DFT results

Mg6RhPd5 (Cmmm) was studied in r2SCAN, where its ρλ along the worst axis equals 16.9 ×10⁻¹⁶ Ω m². Within r²SCAN+rVV10, C5H5Cl2Ru (C2/c) is found to have an n-type DOS effective mass of 13 m_e, a conduction band effective density of states Nc at 300 K of 1.2e+21 cm^-3, an energy difference between the first and second conduction bands of 0.00 eV, a mh of 22 m_e, a DOS effective mass m*_DOS (holes) of 22 m_e and a NV (300 K) of 2.6e+21 cm^-3. Ti2PtCuGa2 (P-6m2) was studied in r2SCAN, where its reflectivity for light of wavelength 450 nm equals 47 %, its reflectivity for light of wavelength 550 nm equals 51 %, its reflectivity for light of wavelength 633 nm equals 54 % and its reflectivity for light of wavelength 650 nm equals 55 %. Within r²SCAN+rVV10, Sr2Au2Sb (Immm) is found to have an average Bader volume per Sr atom of 19.3 Å3, an average Bader volume per Au atom of 30.3 Å3 and an average Bader volume per Sb atom of 36.0 Å3. Within r²SCAN+rVV10, C2H8N5O3P (P21/c) is found to have a minimum H–N interatomic distance of 1.01 Å, a minimum H–O interatomic distance of 1.02 Å, a minimum C–N interatomic distance of 1.31 Å, a minimum H–P interatomic distance of 1.40 Å and a minimum P–O interatomic distance of 1.51 Å. Within r2SCAN, Ni6AlSi (P4/mmm) is found to have a spectral width of the hyperbolic regime of 0.00 eV and an average interband ε₂ between 800 and 2500 nm of 58. AlTc3O12 (R3c) was studied in HSE06, where its computed smallest valence-to-conduction band separation at the same k-point equals 4.68 eV and its computed band gap in the presence of spin-orbit coupling equals 4.68 eV. Within r2SCAN, Ti5Mn4Sn (P4/mmm) is found to have a mean Bader charge on titanium atoms of 0.98 e, a mean Bader charge on manganese atoms of -0.97 e and a mean Bader charge on tin atoms of -0.99 e. Ag6AsCl12 (R-3) was studied in r²SCAN+rVV10, where its Cl 3p-band center vs. EF (occupied states) equals -2.88 eV. Within r2SCAN, KScO2 (R-3m) is found to have a shear modulus of 69.4 GPa, a Young's modulus of elasticity of 172 GPa, a Poisson ratio (ν) of 0.24, a density ρ of 3.53 g cm⁻³, a bulk modulus of elasticity of 109 GPa and a universal anisotropy index (5G_V/GR + KV/KR − 6) of 0.50. Experiment gives it a density of 3.46 g/cm³ (α-NaFeO2 type, powder). Y4Ni3Bi8 (P-4m2) was studied in r²SCAN+rVV10, where its minimum Ni–Bi interatomic distance equals 2.58 Å, its minimum Y–Ni interatomic distance equals 3.08 Å and its minimum Bi–Bi interatomic distance equals 3.16 Å. CeRh3B2 (P6/mmm) was studied in r2SCAN, where its bare intraband plasma frequency ħω_p equals 4.32 eV, its lowest principal unscreened plasma frequency equals 2.70 eV, its lowest plasmon frequency equals 13.09 eV, its localised surface plasmon Q factor (−ε1/ε2) for 633 nm light equals 0.06, its solar absorptivity of the opaque material equals 43 % and its luminous transmittance T_lum for a 10 nm thin film equals 26 %.